r2SCAN+rVV10 gives the reaction AlMe3 → AlMe2* + Me* (dissociative adsorption) on pristine wurtzite ZnO(10-10) (1.34 nm² cell) a d(Al–O) at the TS (bond formed) of 2.45 Å, a d(C–Zn) at the TS (bond formed) of 1.94 Å, a TS bond length of the Al–C bond that is cleaved of 4.05 Å and a lower bound on ν_imag at the transition state of 115 cm⁻¹.